DFT results

When Ag2MnSnS4 (space group I-4) is calculated with derived from Berry phases under strain for piezoelectricity (r²SCAN, with HSE06's ε∞), the sensing figure of a clamped film is 5.1 GV/m.
We ran derived from a symmetry test for piezoelectricity on CsCr(SO4)2 (space group C2/m) and found that its sensing figure of a clamped film is 0.0 GV/m.